First-principles data

[DFT-HSE06] SiO2 on Si0.75Ge0.25(001) pseudomorphic to Si, Si dangling bond (backed by two Si and one Ge, a model of the Pb1 centre) with P in place of the Si near the interface, at a depth of 1.0 Å in the Si0.75Ge0.25 from interface 1 (remark: one site in one model; shallow levels aren't counted): stable charge across the gap of Si0.75Ge0.25 = 0.00 e